Simulation summary

B33 HfNi (r2SCAN-optimized geometry with lattice parameters a < c < b) was studied in r2SCAN meta-GGA, where its G/A (ballistic) across (001) equals 0.435 ×10¹⁵ S/m², its G/A (ballistic) across (100) equals 0.579 ×10¹⁵ S/m², its G/A (ballistic) across (010) equals 0.516 ×10¹⁵ S/m², its G/A (ballistic) across (110) equals 0.576 ×10¹⁵ S/m², its G/A (ballistic) across (101) equals 0.569 ×10¹⁵ S/m² and its G/A (ballistic) across (011) equals 0.455 ×10¹⁵ S/m².
Ni2VGa (Fm-3m) (r2SCAN structure) was studied in LAK (remark: the lattice has imaginary phonons at 295 K in one or more functionals), where its G/A (ballistic) across (001) equals 0.656 ×10¹⁵ S/m², its G/A (ballistic) across (110) equals 0.673 ×10¹⁵ S/m² and its G/A (ballistic) across (111) equals 0.697 ×10¹⁵ S/m².
cubic BaBi3 (Pm-3m) (cell and coordinates from the r²SCAN meta-GGA) was studied in LAK (remark: without dispersion, so weakly bound layers or chains may lie too far apart; the lattice has imaginary phonons at 295 K in one or more functionals), where its G/A (ballistic) across (001) equals 0.558 ×10¹⁵ S/m², its G/A (ballistic) across (110) equals 0.551 ×10¹⁵ S/m² and its G/A (ballistic) across (111) equals 0.563 ×10¹⁵ S/m².
orthorhombic Mo3NiB3 (Cmcm) (r²SCAN geometry, a < b < c setting) was studied in GGA-PBEsol, where its G/A (ballistic) across (111) equals 0.503 ×10¹⁵ S/m².
Within RPBE, C15 Al2Ca (Fd-3m) (remark: not checked against measurements) is found to have a G/A (ballistic) across (001) of 0.652 ×10¹⁵ S/m², a G/A (ballistic) across (110) of 0.651 ×10¹⁵ S/m², a G/A (ballistic) across (111) of 0.603 ×10¹⁵ S/m² and a ⟨G/A⟩ in the ballistic limit, averaged over all plane normals of 0.647 ×10¹⁵ S/m².
Within RPBE, L10 PdCd (remark: not checked against measurements) is found to have a G/A (ballistic) across (001) of 0.776 ×10¹⁵ S/m², a G/A (ballistic) across (100) of 0.585 ×10¹⁵ S/m², a G/A (ballistic) across (110) of 0.497 ×10¹⁵ S/m², a G/A (ballistic) across (101) of 0.610 ×10¹⁵ S/m², a G/A (ballistic) across (111) of 0.588 ×10¹⁵ S/m² and a ⟨G/A⟩ in the ballistic limit, averaged over all plane normals of 0.609 ×10¹⁵ S/m².
hexagonal BaAg5 (P6/mmm) was studied in r2SCAN with spin–orbit coupling (remark: not checked against measurements), where its G/A (ballistic) across (0001) equals 0.671 ×10¹⁵ S/m², its G/A (ballistic) across (10-10) equals 0.386 ×10¹⁵ S/m², its G/A (ballistic) across (11-20) equals 0.407 ×10¹⁵ S/m², its G/A (ballistic) across (10-11) equals 0.587 ×10¹⁵ S/m² and its ⟨G/A⟩ in the ballistic limit, averaged over all plane normals equals 0.509 ×10¹⁵ S/m².
Within GGA-PBEsol, orthorhombic ZrIrSi (Pnma) (DFT-r2SCAN optimised structure, b0 < a0 < c0) is found to have a G/A (ballistic) across (111) of 0.414 ×10¹⁵ S/m².
L12 Zr3Al was studied in r2SCAN meta-GGA (remark: not checked against measurements), where its G/A (ballistic) across (001) equals 0.515 ×10¹⁵ S/m², its G/A (ballistic) across (110) equals 0.514 ×10¹⁵ S/m², its G/A (ballistic) across (111) equals 0.495 ×10¹⁵ S/m² and its ⟨G/A⟩ in the ballistic limit, averaged over all plane normals equals 0.512 ×10¹⁵ S/m².
hexagonal Os (osmium) (P63/mmc) (cell and coordinates from the r²SCAN meta-GGA) was studied in r2SCAN meta-GGA, where its G/A (ballistic) across (0001) equals 1.43 ×10¹⁵ S/m², its G/A (ballistic) across (10-10) equals 1.12 ×10¹⁵ S/m², its G/A (ballistic) across (11-20) equals 1.18 ×10¹⁵ S/m² and its G/A (ballistic) across (10-11) equals 1.33 ×10¹⁵ S/m².
Within r2SCAN with spin–orbit coupling, orthorhombic YNiGa2 (Cmcm) (r2SCAN-optimized geometry with lattice parameters a < c < b) is found to have a G/A (ballistic) across (111) of 0.487 ×10¹⁵ S/m².
Within HSE06 hybrid DFT, tetragonal NbSiAs (P4/nmm) (cell and coordinates from the r²SCAN meta-GGA) is found to have a G/A (ballistic) across (001) of 0.137 ×10¹⁵ S/m², a G/A (ballistic) across (100) of 0.160 ×10¹⁵ S/m², a G/A (ballistic) across (110) of 0.158 ×10¹⁵ S/m², a G/A (ballistic) across (101) of 0.160 ×10¹⁵ S/m² and a G/A (ballistic) across (111) of 0.158 ×10¹⁵ S/m².